Calculations on zinc diarsenide [Pna2_1, No. 33] with r2SCAN+D4 yield a mass density of 5.17 g/cm³ and a formation energy ΔE_cp relative to the most competing phases of 6 meV per atom. Experimentally, ZnAs2 (P21/c) has a density of 5.08 g/cm³.

Calculations on ZrAgGe [P4/nmm] with DFT-r2SCAN yield a mass density of 8.16 g/cm³, an atomisation energy per atom of 4.64 eV/atom and a N(E_F) of 0.341 per eV per atom.

With DFT-r2SCAN, we obtain for MoCoB4 [P-6m2, No. 187] a mass density of 6.35 g/cm³, a formation energy ΔE_cp relative to the most competing phases of 140 meV per atom, an atomisation energy per atom of 6.01 eV/atom and a N(E_F) of 0.34 per eV per atom.

With r2SCAN+rVV10, we obtain for Na2TiO3 [C2/c, No. 15] a mass density of 3.01 g/cm³, a formation energy ΔE_cp relative to the most competing phases of 80 meV per atom and an atomisation energy per atom of 5.24 eV/atom. When Na2TiO3 (phase not stated) is measured, the density is 3.19 g/cm³.

Calculations on Th2AgSb3 [P-4m2, No. 115] with DFT-PBEsol yield a mass density of 9.41 g/cm³ and a N(E_F) of 0.52 per eV per atom.

With DFT-r2SCAN, we obtain for KNaZnO2 [C2/m, No. 12] a mass density of 3.57 g/cm³, a formation energy ΔE_cp relative to the most competing phases of 28 meV per atom and an atomisation energy per atom of 3.31 eV/atom.

Calculations on Rb5TaCu2P4 [P2_1/c, No. 14] with DFT-r2SCAN yield a mass density of 3.86 g/cm³, a formation energy ΔE_cp relative to the most competing phases of 38 meV per atom and an atomisation energy per atom of 3.24 eV/atom.

With r2SCAN+rVV10, we obtain for AcBr2Cl [Cmcm, No. 63] a mass density of 5.57 g/cm³, a formation energy ΔE_cp relative to the most competing phases of 49 meV per atom and an atomisation energy per atom of 4.56 eV/atom.

Calculations on V2O5 [P-4m2] (no spin) with DFT-r2SCAN yield a mass density of 3.43 g/cm³ and an atomisation energy per atom of 5.83 eV/atom. Measurements on V2O5 (Pmmn) find a density of 3.35 g/cm³ (298 K) and a cohesive energy of 5.68 eV per atom (atomization enthalpy at 298 K, from measured heats, thermochemical cycle).

Calculations on LiNbWO6 [R3] with DFT-r2SCAN yield a mass density of 5.98 g/cm³, a formation energy ΔE_cp relative to the most competing phases of 19 meV per atom and an atomisation energy per atom of 6.24 eV/atom.

With DFT-r2SCAN, we obtain for K2Li2SiSe4 [C222, No. 21] a mass density of 3.19 g/cm³, a formation energy ΔE_cp relative to the most competing phases of 25 meV per atom and an atomisation energy per atom of 3.39 eV/atom.

Calculations on mercury(I) molybdate [P2/c, No. 13] with r2SCAN+rVV10 yield a mass density of 7.15 g/cm³, a formation energy ΔE_cp relative to the most competing phases of 51 meV per atom and an atomisation energy per atom of 4.05 eV/atom.

Calculations on LiMgIn [I4mm, No. 107] with DFT-r2SCAN yield a mass density of 3.94 g/cm³, a formation energy ΔE_cp relative to the most competing phases of 35 meV per atom, an atomisation energy per atom of 2.13 eV/atom and a N(E_F) of 0.26 per eV per atom.

With DFT-r2SCAN, we obtain for Ti4Nb2O13 [C2/c] a mass density of 4.66 g/cm³, a formation energy ΔE_cp relative to the most competing phases of 20 meV per atom and an atomisation energy per atom of 6.75 eV/atom.

Calculations on KMo3O9 [C2/m, No. 12] with r2SCAN+rVV10 yield a mass density of 5.15 g/cm³, a formation energy ΔE_cp relative to the most competing phases of 125 meV per atom, an atomisation energy per atom of 5.50 eV/atom and a N(E_F) of 0.08 per eV per atom.

Calculations on potassium metaniobate [Pnma, No. 62] with DFT-PBEsol yield a mass density of 4.66 g/cm³. When KNbO3 (Amm2) is measured, the density is 4.64 g/cm³ (298 K).

With rev-vdW-DF2, we obtain for Na2TiOBr4 [Imm2, No. 44] a mass density of 3.39 g/cm³ and a formation energy ΔE_cp relative to the most competing phases of 109 meV per atom.

Calculations on Rb2Pt2Sn [P-3m1, No. 164] with DFT-r2SCAN yield a mass density of 5.60 g/cm³, a formation energy ΔE_cp relative to the most competing phases of 36 meV per atom, an atomisation energy per atom of 3.56 eV/atom and a N(E_F) of 0.49 per eV per atom.

With DFT-r2SCAN, we obtain for tristrontium tungstate [P2_1/c, No. 14] a mass density of 6.11 g/cm³, a formation energy ΔE_cp relative to the most competing phases of 6 meV per atom and an atomisation energy per atom of 6.03 eV/atom.

Calculations on LiTi3N4 [Cmmm, No. 65] with DFT-r2SCAN yield a mass density of 4.63 g/cm³, a formation energy ΔE_cp relative to the most competing phases of -13 meV per atom, an atomisation energy per atom of 6.07 eV/atom and a N(E_F) of 0.18 per eV per atom.

With rev-vdW-DF2, we obtain for tungsten sulfide selenide [P-6m2, No. 187] a mass density of 8.47 g/cm³ and a formation energy ΔE_cp relative to the most competing phases of 12 meV per atom.

With r2SCAN+rVV10, we obtain for Li2CaTeI2 [I4/mmm, No. 139] a mass density of 4.14 g/cm³, a formation energy ΔE_cp relative to the most competing phases of 29 meV per atom and an atomisation energy per atom of 3.33 eV/atom.

With r2SCAN+rVV10, we obtain for Tl2Se3Cl2 [C2, No. 5] a mass density of 5.81 g/cm³, a formation energy ΔE_cp relative to the most competing phases of 37 meV per atom and an atomisation energy per atom of 2.86 eV/atom.

Calculations on InGa2AsP2 [C2] with r2SCAN+rVV10 yield a mass density of 4.80 g/cm³, a formation energy ΔE_cp relative to the most competing phases of 39 meV per atom and an atomisation energy per atom of 3.57 eV/atom.